Simulation summary

At the r2SCAN shifted to the HSE06 gap level, Tb3Si2O6Cl5 [C2/m] (remark: 4f levels left out) shows a direct absorption onset at α = 1 μm⁻¹ of 6.42 eV, a computed absorption edge offset above Eg of 0.24 eV, a direct absorption onset at α = 10 μm⁻¹ of 6.76 eV, a linear absorption coefficient (direct transitions, 589 nm) of 0.00 per μm and a photovoltaic efficiency limit of a 0.5 μm film from direct optical transitions of 0.0 %.

At the r2SCAN shifted to the HSE06 gap level, Rb2AgBrF8 [Immm] shows a direct absorption onset at α = 1 μm⁻¹ of 4.72 eV, a computed absorption edge offset above Eg of 1.87 eV, a direct absorption onset at α = 10 μm⁻¹ of 4.79 eV, a linear absorption coefficient (direct transitions, 589 nm) of 0.00 per μm and a photovoltaic efficiency limit of a 0.5 μm film from direct optical transitions of 0.1 %.

At the r2SCAN shifted to the HSE06 gap level, Cs2BaP4O12 [I-4] shows a direct absorption onset at α = 1 μm⁻¹ of 8.22 eV, a computed absorption edge offset above Eg of 0.81 eV, a direct absorption onset at α = 10 μm⁻¹ of 8.60 eV, a linear absorption coefficient (direct transitions, 589 nm) of 0.00 per μm and a photovoltaic efficiency limit of a 0.5 μm film from direct optical transitions of 0.0 %.

According to r2SCAN shifted to the HSE06 gap, K2Ca4USi4O16 [P-1] has a direct absorption onset at α = 1 μm⁻¹ of 4.79 eV, a computed absorption edge offset above Eg of 0.77 eV, a direct absorption onset at α = 10 μm⁻¹ of 5.70 eV, a linear absorption coefficient (direct transitions, 589 nm) of 0.00 per μm and a photovoltaic efficiency limit of a 0.5 μm film from direct optical transitions of 0.0 %.